First-principles data

According to HISS, Ir on Al's site in α-Al2O3 (R-3c) (net spin 0 μB at charge 0 and 1 μB at charge -1) (remark: such values missed their lab check) has a vertical luminescence energy for conduction-band electron capture, initial defect charge 0 of 0.50 eV, a vertical photoionization energy for electron emission from charge state -1 of 4.36 eV, a vertical transition energy for radiative hole capture, initial charge state -1 of 5.09 eV and a vertical optical transition energy for hole ionization at q = 0 of 8.95 eV.
At the r²SCAN level, Si-site Os in α-quartz silicon(IV) oxide (P3221, #154) (net spin moment: 0 μB for charge 0, 1 μB for charge -1, metastable defect configuration for charge -1) (remark: the spin is unsure; a lower electronic state was found; such energies were too low in their lab check) shows a vertical luminescence energy for conduction-band electron capture, initial defect charge 0 of 0.68 eV, a vertical photoionization energy for electron emission from charge state -1 of 4.17 eV, a vertical transition energy for radiative hole capture, initial charge state -1 of 2.43 eV and a vertical optical transition energy for hole ionization at q = 0 of 5.92 eV.